DFT (r2SCAN) predicts that wurtzite Zn0.67Mg0.33O with Na on 8.33% of the cation sites and compensating vacancies on 4.17% of the O sites (stress-free, one quasi-random Zn28Mg16Na4O46 cell, single domain) (remark: not checked against measurements) has a piezoelectric constant e33 of 1.41 C/m², a piezoelectric constant e31 of -0.45 C/m², a piezoelectric constant e15 of -0.46 C/m² and a piezoelectric constant e31,f of a clamped film of -1.22 C/m². DFT-LDA gives Hf0.75Zr0.25O2 (Pca2₁) doped with Ge at 3.12% of the cation sublattice (fully relaxed, one Hf23Zr8GeO64 special quasirandom structure (SQS), single-domain, x_1 along the long axis and x_3 along P, with P referenced to fluorite) (remark: not checked against measurements) a piezoelectric constant e33 of -1.61 C/m², a piezoelectric constant e31 of -1.53 C/m², a piezoelectric constant e32 of -1.53 C/m², a piezoelectric constant e15 of -0.23 C/m² and a piezoelectric constant e24 of 0.76 C/m². r²SCAN+rVV10 predicts that Hf0.5Zr0.5O2 (Pca2₁) doped with Ti at 12.5% of the cation sublattice ((111) film, -2% biaxial strain, Hf14Zr14Ti4O64 SQS cell, single domain, axis 1 = long axis, axis 3 ∥ P (fluorite reference)) (remark: not checked against measurements) has a piezoelectric constant e33 of -2.06 C/m², a piezoelectric constant e31 of -1.91 C/m², a piezoelectric constant e32 of -2.11 C/m², a piezoelectric constant e15 of -0.31 C/m² and a piezoelectric constant e24 of 0.85 C/m². DFT-LDA gives Al/W co-substituted Pca2₁ HfO2 (Al on 6.25% of cation sites, W on 3.12% of cation sites) (fully relaxed, one Hf29Al2WO64 special quasirandom structure (SQS), single-domain, x_1 along the long axis and x_3 along P, with P referenced to fluorite) (remark: not checked against measurements) a piezoelectric constant e33 of -1.66 C/m², a piezoelectric constant e31 of -1.92 C/m², a piezoelectric constant e32 of -1.59 C/m², a piezoelectric constant e15 of -0.31 C/m² and a piezoelectric constant e24 of 0.75 C/m². DFT-LDA gives La/V co-substituted Pca2₁ Hf0.5Zr0.5O2 (La on 9.38% of cation sites, V on 9.38% of cation sites) (fully relaxed, one Hf13Zr13La3V3O64 special quasirandom structure (SQS), single-domain, x_1 along the long axis and x_3 along P, with P referenced to fluorite) (remark: not checked against measurements; functionals disagree widely) a piezoelectric constant e33 of -1.68 C/m². DFT-LDA gives Ga/V co-substituted Pca2₁ ZrO2 (Ga on 3.12% of cation sites, V on 3.12% of cation sites) (fully relaxed, one Zr30GaVO64 special quasirandom structure (SQS), single-domain, x_1 along the long axis and x_3 along P, with P referenced to fluorite) (remark: not checked against measurements) a piezoelectric constant e33 of -1.93 C/m², a piezoelectric constant e31 of -1.88 C/m², a piezoelectric constant e32 of -2.05 C/m², a piezoelectric constant e15 of -0.25 C/m² and a piezoelectric constant e24 of 0.86 C/m².